DFT results

r²SCAN predicts that fcc-Cu bicrystal with interstitial O at the asymmetric Σ27 (1 -4 1)/(-11 -4 5) interface, 35.4° misorientation (site ranked 30 of 91 from the most stable by a learned potential, 1.23 solute atoms per nm²) has a shortest O–Cu interatomic distance of 1.93 Å, a Bader charge qB of the O impurity of -1.10 e and a V_Voronoi(O solute) of 9.8 Å3.